AgNCO in P2$_{1}$/m, Cl substitutional on O (ClO), 1 out of 8; r²SCAN+D3(BJ); substitutional energy: 0.31 eV
Rh$_{3}$Ga$_{4}$ in R$\bar{3}$m, Au substitutional on Rh (AuRh) (14-fold site), 1 out of 12; r²SCAN; substitutional energy: 1.30 eV